First-principles data

MVS run on ScB₄As₅ (space group I4̄) finished: mean electron effective mass = 0.62 electron masses
DFT-r2SCAN run on VSn₂Al₃Ca₃O₁₄ (space group P321) (remark: doubtful) finished: mean electron effective mass = 2.66 electron masses
DFT-r2SCAN run on PdK₂Se₂ (space group Cmc2₁) finished: mean electron effective mass = 0.66 electron masses
GLLB-SC run on Be₄CsAs₃ (space group P4/mmm), uniaxial strain ε = +1.5% along [001] finished: mean electron effective mass = 0.38 electron masses
DFT-PBEsol run on monoclinic Y2O3 (space group C2/m), at 20 GPa finished: mean electron effective mass = 1.18 electron masses
r2SCAN+D3(BJ) run on C₆H₁₄Se₅ (space group C2), at a pressure of 3 GPa finished: mean electron effective mass = 0.88 electron masses
revTPSS run on MgIn₂Te₄ (magnesium indium telluride) (space group Ama2) finished: mean electron effective mass = 0.13 electron masses
MS-B86bl run on rutile NiF2 (space group P42/mnm) (remark: not the ground state) finished: mean electron effective mass = 2.16 electron masses
DFT-r2SCAN run on CaIrO3-type Al2O3 (space group Cmcm) finished: mean electron effective mass = 0.38 electron masses
DFT-r2SCAN run on Mg₃Se₂S (space group Pm) finished: mean electron effective mass = 0.24 electron masses
DFT-r2SCAN run on Zn₂Ba₄PNAs₂ (space group Pm), -1.5% (001) biaxial strain, out-of-plane dimension fixed (remark: doubtful) finished: mean electron effective mass = 0.34 electron masses
DFT-r2SCAN run on Sr4As2ClBr (space group P1) finished: mean electron effective mass = 0.45 electron masses
DFT-HSE06 run on GaBr₂ (gallium dibromide) (space group Cm) finished: mean electron effective mass = 0.70 electron masses
DFT (LDA) run on Bi₃SbS₃ (space group P2₁/m), (100) in-plane biaxial strain of -2% finished: mean electron effective mass = 0.38 electron masses
DFT-r2SCAN run on Cd3Sn3S4Se2 (space group C2/m) finished: mean electron effective mass = 0.21 electron masses
SCAN+rVV10 run on AgAlSiTe4 (space group I-4), +2.4% uniaxial strain along [001] finished: mean electron effective mass = 0.47 electron masses
r2SCAN+rVV10 run on Pb2ZnO2Cl2 (space group C2/m) finished: mean electron effective mass = 0.45 electron masses
DFT-r2SCAN run on Be₂HgMgCd₄Te₈ (space group Imm2), shear strain of +3.6% between the [001] and [010] directions finished: mean electron effective mass = 0.12 electron masses
DFT-PBEsol run on In₃NaAs₂Se₂ (space group P4̄m2), with the lattice vectors of CuIn₃As₂Se₂ finished: mean electron effective mass = 0.06 electron masses
MS-B86bl run on CdSbO₂F (space group P2₁/m) (remark: doubtful) finished: mean electron effective mass = 0.82 electron masses
SOGGA run on BaKP (space group F4̄3m) finished: mean electron effective mass = 0.26 electron masses
DFT-PBEsol run on BaSiO3 (space group P212121), -3.6% biaxial strain in the (100) plane, other dimensions held finished: mean electron effective mass = 0.42 electron masses
DFT-PBEsol run on SnY₂Te₄ (space group Cm), at a pressure of 1.5 GPa finished: mean electron effective mass = 0.28 electron masses
DFT-PBEsol run on SnSeO5 (space group C2/c) finished: mean electron effective mass = 0.46 electron masses
DFT-r2SCAN run on RhC₆N₆H₃ (space group P3̄1m), with the lattice vectors of CoC₆N₆H₃ finished: mean electron effective mass = 1.52 electron masses
r2SCAN+SOC run on In₄Na₄As₃P (space group P1) finished: mean electron effective mass = 0.13 electron masses
DFT-PBEsol run on YSeF (yttrium fluoroselenide) (space group P6₃/mmc) finished: mean electron effective mass = 0.56 electron masses
DFT (LDA) run on SnTi₂ZrS₈ (space group P3m1) finished: mean electron effective mass = 1.04 electron masses
DFT (LDA) run on CdSnTe₂ (space group R3m) finished: mean electron effective mass = 0.41 electron masses
r2SCAN+rVV10 run on SnGe3Se3Te (space group Pm), +2.4% biaxial strain in the (001) plane, other dimensions held finished: mean electron effective mass = 0.27 electron masses
DFT (LDA) run on GeHfO₃ (space group Pm3̄m) finished: mean electron effective mass = 0.28 electron masses
DFT-HSE06 run on AgBa₂SbO₆ (space group I4/m), uniaxial [001] strain of +2.4%, laterally clamped finished: mean electron effective mass = 4.24 electron masses